Simulation summary

## Im-3m Ta(100) on Fm-3m KCl(100)
r²SCAN+rVV10 with HSE06 band edges results
remark: this method failed a lab check: a barrier's change between two metals on one substrate
Schottky barrier height for electrons: 1.21 eV
Schottky barrier height for holes: 5.39 eV

## Rh(111) on top of CaMg2Bi2(0001)
r²SCAN+rVV10 with HSE06 band edges results
remark: this method failed a lab check: a barrier's change between two metals on one substrate
Schottky barrier height for electrons: 0.337 eV

## Pr(0001) on top of Lu2SiO5(11-1)
r²SCAN+rVV10 with HSE06 band edges results
remark: this method failed a lab check: a barrier's change between two metals on one substrate; 4f levels left out
Schottky barrier height for electrons: 1.42 eV
Schottky barrier height for holes: 5.09 eV

## TiSi(210) on top of SrP(10-10)
r²SCAN+rVV10 with HSE06 band edges results
remark: this method failed a lab check: a barrier's change between two metals on one substrate
Schottky barrier height for electrons: 0.214 eV
Schottky barrier height for holes: 0.922 eV

## VB2(10-11) on top of CuPN2(100)
r²SCAN+rVV10 with HSE06 band edges results
remark: this method failed a lab check: a barrier's change between two metals on one substrate
Schottky barrier height for electrons: 2.20 eV
Schottky barrier height for holes: 1.09 eV

## Y2BiO2(101) on top of monoclinic BiVO4(010)
r²SCAN+rVV10 with HSE06 band edges results
remark: this method failed a lab check: a barrier's change between two metals on one substrate
Schottky barrier height for electrons: 0.204 eV
Schottky barrier height for holes: 2.93 eV

## Sn(110) on top of Rb2HgO2(001)
r²SCAN+rVV10 with HSE06 band edges results
remark: this method failed a lab check: a barrier's change between two metals on one substrate
Schottky barrier height for electrons: 1.49 eV
Schottky barrier height for holes: 1.90 eV

## fcc Co(111) on top of InGaN2(010) [wurtzite (10-10)]
r²SCAN+rVV10 with HSE06 band edges results
remark: this method failed a lab check: a barrier's change between two metals on one substrate
Schottky barrier height for electrons: -0.00163 eV
Schottky barrier height for holes: 1.60 eV

## Ag(110)/PdS2 monolayer junction
r²SCAN+rVV10 with HSE06 band edges results
remark: this method failed a lab check: a barrier's change between two contacts, against spectra
Schottky barrier height for electrons: 0.458 eV
Schottky barrier height for holes: 1.78 eV

## ScAl3(100) on top of BaHfN2(001)
r²SCAN+rVV10 with HSE06 band edges results
remark: this method failed a lab check: a barrier's change between two metals on one substrate
Schottky barrier height for electrons: -0.00463 eV
Schottky barrier height for holes: 2.15 eV

## Sb(0001)/MoSi2N4 monolayer junction
r²SCAN+rVV10 with HSE06 band edges results
remark: this method failed a lab check: a barrier's change between two contacts, against spectra
Schottky barrier height for electrons: 0.595 eV
Schottky barrier height for holes: 1.78 eV

## Im-3m Mo(100) on I-42d CuGaSe2(110), fit 3
r²SCAN+rVV10 with HSE06 band edges results
remark: this method failed a lab check: a barrier's change between two metals on one substrate
Schottky barrier height for electrons: 0.459 eV
Schottky barrier height for holes: 0.905 eV

## P213 RhSi(110) on Pnma LaInO3(100)
r²SCAN+rVV10 with HSE06 band edges results
remark: this method failed a lab check: a barrier's change between two metals on one substrate
Schottky barrier height for electrons: 1.11 eV
Schottky barrier height for holes: 3.24 eV

## Fm-3m NbN(100) on Fm-3m K2Te(111)
r²SCAN+rVV10 with HSE06 band edges results
remark: this method failed a lab check: a barrier's change between two metals on one substrate
Schottky barrier height for electrons: 0.757 eV
Schottky barrier height for holes: 2.02 eV

## rock salt-structured CaO(001)–Mo(110) interface
r²SCAN+rVV10 with HSE06 band edges results
Schottky barrier height for electrons: 2.21 eV

## Pt(111) on top of InGaAs2(100) [zincblende (110)]
r²SCAN+rVV10 with HSE06 band edges results
remark: this method failed a lab check: a barrier's change between two metals on one substrate
Schottky barrier height for electrons: -0.261 eV
Schottky barrier height for holes: 0.820 eV